DFT results

| compound | symmetry | functional | result |
|---|---|---|---|
| LaZr2Co9 | No. 166 | r2SCAN | field gradient Vzz (La) 6.99 ×10²¹ V/m²; field gradient's asymmetry (La) 0.00; quadrupole coupling size (La) 34.8 MHz; highest NQR line (La) 7.46 MHz; field gradient Vzz (Zr) 3.09 ×10²¹ V/m²; field gradient's asymmetry (Zr) 0.00 |
| YZrPd2 | No. 123 | r2SCAN | field gradient Vzz (Y) -6.17 ×10²¹ V/m²; field gradient's asymmetry (Y) 0.00; field gradient Vzz (Zr) 3.30 ×10²¹ V/m²; field gradient's asymmetry (Zr) 0.00; quadrupole coupling size (Zr) 14.1 MHz; highest NQR line (Zr) 4.22 MHz |
| SrYAgSe3 | P21/m | r2SCAN+rVV10 | field gradient Vzz (Y) -1.93 ×10²¹ V/m²; field gradient's asymmetry (Y) 0.85 |
| Mo2P4O15 | No. 14 | r2SCAN+U | field gradient Vzz (Mo) -2.83 ×10²¹ V/m²; field gradient's asymmetry (Mo) 0.61; quadrupole coupling size (Mo) 1.50 MHz; highest NQR line (Mo) 0.425 MHz |
| Zr4NiN2 | No. 63 | r2SCAN | field gradient Vzz (Ni) -4.87 ×10²¹ V/m²; field gradient's asymmetry (Ni) 0.94; quadrupole coupling size (Ni) 19.1 MHz; highest NQR line (Ni) 10.9 MHz; field gradient Vzz (N) -0.27 ×10²¹ V/m²; field gradient's asymmetry (N) 0.13 |
| C6H4CuN6O4 | No. 12 | r2SCAN+rVV10 | field gradient Vzz (Cu) -7.48 ×10²¹ V/m²; field gradient's asymmetry (Cu) 0.02; quadrupole coupling size (Cu) 39.8 MHz; highest NQR line (Cu) 19.9 MHz |
| Fe2PaVO8 | No. 119 | r2SCAN+U | field gradient Vzz (V) 11.3 ×10²¹ V/m²; field gradient's asymmetry (V) 0.00; quadrupole coupling size (V) 14.3 MHz; highest NQR line (V) 3.05 MHz |
| TcP3 | Pnma | r2SCAN | field gradient Vzz (Tc) 17.1 ×10²¹ V/m²; field gradient's asymmetry (Tc) 0.55; quadrupole coupling size (Tc) 53.4 MHz; highest NQR line (Tc) 8.67 MHz |
| Li2Ni3(P2O7)2 | No. 14 | r2SCAN+U | field gradient Vzz (Li) 0.27 ×10²¹ V/m²; field gradient's asymmetry (Li) 0.75; quadrupole coupling size (Li) 0.265 MHz; highest NQR line (Li) 0.144 MHz |
| NH4(H2O2)F | No. 62 | r2SCAN+rVV10 | field gradient Vzz (N) -0.55 ×10²¹ V/m²; field gradient's asymmetry (N) 0.72; quadrupole coupling size (N) 0.273 MHz; highest NQR line (N) 0.254 MHz; field gradient Vzz (O) 28.3 ×10²¹ V/m²; field gradient's asymmetry (O) 0.69 |
| HfMoAl | No. 74 | r2SCAN | field gradient Vzz (Hf) -8.19 ×10²¹ V/m²; field gradient's asymmetry (Hf) 0.30; quadrupole coupling size (Hf) 667 MHz; highest NQR line (Hf) 142 MHz; field gradient Vzz (Mo) 3.46 ×10²¹ V/m²; field gradient's asymmetry (Mo) 0.14 |
| Ba6Sb2PN | No. 14 | r2SCAN+rVV10 | field gradient Vzz (N) 0.55 ×10²¹ V/m²; field gradient's asymmetry (N) 0.52; quadrupole coupling size (N) 0.271 MHz; highest NQR line (N) 0.238 MHz |